Computed values

* TiB2 [P6/mmm], Sc on Ti's site, rich limits set by the pure elements or spontaneous vacancies, ignoring other compounds: r²SCAN (remark: not checked against measurements; may not be converged with the cell's size) solution energy of Sc under Ti-rich conditions, relative to bulk Sc 0.58 eV, solution energy of Sc under B-rich conditions, relative to bulk Sc -2.79 eV
* interstitial La in amorphous GeO₂, charge 0, mean over cells' lowest sites: PBEsol on r2SCAN geometries (remark: not checked against measurements; a learned potential made the glass; charge or spin leaves the guest in some cells) solution energy referenced to bulk La -4.61 eV, dissolution energy with respect to a free La atom -9.36 eV
* Ti₂AlC [P6₃/mmc], V_Al–Cl complex, Cl next to 6 Ti and 6 Al, including the vacancy's formation, Cl taken from Cl2 gas, removed Al referred to the pure element: r²SCAN (remark: not checked against measurements) heat of solution without zero-point correction 0.12 eV, solution energy E_sol including zero-point energy 0.14 eV
* RhAl [Pm-3m], Cd on Al's site, rich limits set by the pure elements or spontaneous vacancies, ignoring other compounds: RPBE on r2SCAN geometries (remark: not checked against measurements) solution energy of Cd under Rh-rich conditions, relative to bulk Cd 0.14 eV, solution energy of Cd under Al-rich conditions, relative to bulk Cd 1.73 eV
* TiSi [Pnma], substitutional In on the Si site (In_Si), rich limits set by the pure elements or spontaneous vacancies, ignoring other compounds: optB86b-vdW on r2SCAN geometries (remark: not checked against measurements) solution energy of In under Ti-rich conditions, relative to bulk In 0.74 eV, solution energy of In under Si-rich conditions, relative to bulk In 2.28 eV
* NiSi [Pnma], substitutional Ca on the Ni site (Ca_Ni), rich limits set by the pure elements or spontaneous vacancies, ignoring other compounds: optB86b-vdW on r2SCAN geometries (remark: not checked against measurements) solution energy of Ca under Ni-rich conditions, relative to bulk Ca 3.98 eV, solution energy of Ca under Si-rich conditions, relative to bulk Ca 3.00 eV
* Ni₂Si [Pnma], substitutional Mo on the Si site (Mo_Si): PBEsol on r2SCAN geometries (remark: not checked against measurements) heat of solution of molybdenum (references: bulk Mo and bulk Si) 2.98 eV
* Ni₃Si [Pm3̄m], substitutional Y on the Ni site (Y_Ni): PBEsol on r2SCAN geometries (remark: not checked against measurements) heat of solution of yttrium (references: bulk Y and bulk Ni) 2.34 eV
* NbB₂ [P6/mmm], Cl interstitial (Clᵢ), most stable site, Cl next to 1 B, Cl taken from Cl2 gas: r²SCAN (remark: not checked against measurements; the real crystal is probably full of vacancies, unlike this ideal one; the small cell strains the interstitial, raising its energy) heat of solution without zero-point correction 11.28 eV, solution energy E_sol including zero-point energy 11.35 eV
* interstitial Hf in amorphous InGaZnO₄, charge +4, Fermi level at mid-gap, mean over cells' lowest sites: r²SCAN (remark: not checked against measurements; a learned potential made the glass) solution energy referenced to bulk Hf -8.54 eV, dissolution energy with respect to a free Hf atom -14.90 eV
* TiAl3 [I4/mmm], Be on Ti's site: RPBE on r2SCAN geometries (remark: not checked against measurements) heat of solution of beryllium (references: bulk Be and bulk Ti) 2.88 eV
* Co [P63/mmc], C trapped at a vacancy, ferromagnetic, C next to 5 Co, including the vacancy's formation, C taken from diamond: PBEsol on rescaled RPBE geometries (remark: not checked against measurements) heat of solution without zero-point correction 2.45 eV
* Ta₂C [P3̄m1], substitutional Zr on the Ta site (Zr_Ta), rich limits set by the pure elements or spontaneous vacancies, ignoring other compounds: RPBE on r2SCAN geometries (remark: not checked against measurements) solution energy of Zr under Ta-rich conditions, relative to bulk Zr 0.21 eV, solution energy of Zr under C-rich conditions, relative to bulk Zr -0.78 eV
* W [Pm-3n], Ga on W's site, the lowest of the inequivalent sites: RPBE on r2SCAN geometries (remark: not checked against measurements) solution energy of Ga relative to bulk Ga 0.68 eV
* interstitial Co in amorphous La₂O₃, charge +1, Fermi level at mid-gap, mean over cells' lowest sites: r²SCAN (remark: not checked against measurements; a learned potential made the glass; the glass settled further in some cells) solution energy referenced to bulk Co 0.25 eV, dissolution energy with respect to a free Co atom -4.38 eV
* TiAlN₂ [I4₁/amd], substitutional Cr on the Al site (Cr_Al), an ordered alloy: r²SCAN (remark: not checked against measurements) heat of solution of chromium (references: bulk Cr and bulk Al) 0.69 eV
* hafnium interstitial in hydrogenated silicon nitride glass (SiN:H), 20 at.% hydrogen, charge +1, Fermi level at mid-gap, mean over cells' lowest sites: DD-PBE0 on r2SCAN geometries (remark: not checked against measurements; the glass is a bond-switching model; the glass settled further in some cells; this method may prefer other sites) dissolution energy with respect to a free Hf atom -5.32 eV
* ZrC [Fm3̄m], V_Zr–O complex, O next to 5 Zr, host C displaced off the lattice sites, including the vacancy's formation, O taken from O2 gas, removed Zr referred to the pure element: r²SCAN (remark: not checked against measurements) heat of solution without zero-point correction 2.31 eV, solution energy E_sol including zero-point energy 2.33 eV
* amorphous GeS2, one Cl2 molecule, at one cell's lowest site, centred 3.49 Å from the nearest atom of the undisturbed glass, closest contact Cl to S 2.54 Å: rev-vdW-DF2 on r2SCAN+rVV10 geometries (remark: not checked against measurements; a learned potential made the glass; for the intact gas, which may also react with the glass) solution energy E_sol (gas-phase reference, negative = bound) -0.81 eV
* silicon-rich hydrogenated amorphous silicon nitride (SiN:H) with 13% H (modelled as Si52N56H16), one triplet O2 molecule, at one cell's lowest site, centred 2.16 Å from the nearest atom of the undisturbed glass, closest contact O to H 2.08 Å: r2SCAN on r2SCAN+rVV10 geometries (remark: not checked against measurements; the glass is a bond-switching model; the search can miss sites where the gas takes an electron or reacts) solution energy E_sol (gas-phase reference, negative = bound) 0.21 eV
* TiSi₂ [Cmcm], substitutional Ta on the Si site (Ta_Si), the lowest of the inequivalent sites: optB86b-vdW on r2SCAN geometries (remark: not checked against measurements) heat of solution of tantalum (references: bulk Ta and bulk Si) 1.22 eV
* an extra Ag atom in amorphous Zn2SiO4, charge +2, Fermi level at mid-gap, mean over cells' lowest sites: r2SCAN+rVV10 on r2SCAN geometries (remark: not checked against measurements; a learned potential made the glass) solution energy referenced to bulk Ag 1.79 eV, dissolution energy with respect to a free Ag atom -1.38 eV
* amorphous TiSi2O6, one CH4 molecule, at one cell's lowest site, centred 3.04 Å from the nearest atom of the undisturbed glass, closest contact H to O 2.56 Å: PBE0-D3(BJ) on r2SCAN+rVV10 geometries (remark: not checked against measurements; a learned potential made the glass) solution energy E_sol (gas-phase reference, negative = bound) -0.33 eV
* interstitial Co in amorphous SrTiO₃, charge +2, Fermi level at mid-gap, mean over cells' lowest sites: r2SCAN+rVV10 on r2SCAN geometries (remark: not checked against measurements; a learned potential made the glass) solution energy referenced to bulk Co -0.15 eV, dissolution energy with respect to a free Co atom -5.04 eV
* a-Ta₃N₅, one He atom, at one cell's lowest site, centred 2.6 Å from the nearest atom of the undisturbed glass, closest contact He to N 2.61 Å: r2SCAN+rVV10 (remark: not checked against measurements; a learned potential made the glass) solution energy E_sol (gas-phase reference, negative = bound) 0.12 eV, change in zero-point energy on dissolution 0.05 eV
* TaC [Fm3̄m], V_C–I complex, I next to 6 Ta and 12 C, including the vacancy's formation, I taken from I2 gas, removed C referred to the pure element: r2SCAN+rVV10 on rescaled r2SCAN geometries (remark: not checked against measurements; the small cell strains the trapped impurity, raising its energy) heat of solution without zero-point correction 9.23 eV, ΔE_sol (with r2SCAN ZPE correction) 9.26 eV
* NbN [P6̄m2], substitutional Ni on the Nb site (Ni_Nb): r²SCAN (remark: not checked against measurements) heat of solution of nickel (references: bulk Ni and bulk Nb) 3.68 eV
* Mo₂N [I4₁/amd], substitutional Os on the N site (Os_N): PBEsol on r2SCAN geometries (remark: not checked against measurements; the host's order may not be its lowest; the perfect host can distort, which makes this less sure) solution energy of Os relative to bulk Os and N₂ 7.43 eV
* Ti₂CN [I4₁/amd], Au interstitial (Auᵢ), an ordered alloy: r²SCAN (remark: not checked against measurements; it pushes an atom of C off its site) solution energy of Au relative to bulk Au 10.48 eV
* Ti₂AlN [P6₃/mmc], substitutional In on the Ti site (In_Ti): RPBE on r2SCAN geometries (remark: not checked against measurements) heat of solution of indium (references: bulk In and bulk Ti) 3.62 eV
* NiSi2 [Fm-3m], La on Ni's site, rich limits set by the pure elements or spontaneous vacancies, ignoring other compounds: r²SCAN (remark: not checked against measurements) solution energy of La under Ni-rich conditions, relative to bulk La 5.59 eV, solution energy of La under Si-rich conditions, relative to bulk La 5.25 eV
* a-As₂Se₃, one H2 molecule, at one cell's lowest site, centred 3.09 Å from the nearest atom of the undisturbed glass, closest contact H to As 3.01 Å: r2SCAN+rVV10 (remark: not checked against measurements; a learned potential made the glass) solution energy E_sol (gas-phase reference, negative = bound) -0.07 eV, change in zero-point energy on dissolution 0.06 eV